Computed values

Compound	Case	Method	Remark	log10 of the forward rate constant from the adsorbed state (s⁻¹) at 250 °C
bare W(110)	reaction Ta(NtBu)(NMe2)3 → Ta(NtBu)(NMe2)2* + NMe2* (Ta(NtBu)(NMe2)3 = (tert-butylimido)tris(dimethylamido)tantalum) at a full inhibitor layer of aniline (bound by aniline → C6H6N* + ½ H2; 2.7 per nm²), less one molecule per cell,, 1.48 nm² cell, gas at 10 Pa	transition-state theory on rev-vdW-DF2//r2SCAN+rVV10	not checked against measurements; its electronic state is in doubt; with estimated vibrations	-0.2
aminated monoclinic HfO2(001) with 3.8 × 10¹⁴ cm⁻² bridging NH2 and 3.8 × 10¹⁴ cm⁻² bridging OH	reaction [C6H5N]H* + HfCl4 → [C6H5N]HfCl3* + HCl at a full inhibitor layer of aniline (bound by aniline + NH2* → C6H6N* + NH3; 3.8 per nm²), less one molecule per cell,, supercell area 1.06 nm², p_gas = 10 Pa	transition-state theory on ωB97M-V//r2SCAN+rVV10	not checked against measurements; from a constrained structure, not a true saddle; the slab has a lower form; the true top may be higher; with estimated vibrations	-2.1
clean ruthenium (0001) surface	reaction RuO4 → RuO4* (between the inhibitors) at a full inhibitor layer of 1-hexyne (bound by BuCCH → C6H9* + ½ H2; 6.3 per nm²), less one molecule per cell,, supercell area 1.57 nm², p_gas = 10 Pa	transition-state theory on rev-vdW-DF2//r2SCAN+rVV10	not checked against measurements; from a constrained structure, not a true saddle; the adsorbed precursor is ionized, so this holds only at about one per cell; the top may be a constrained point on the way into the layer; with estimated vibrations	8.4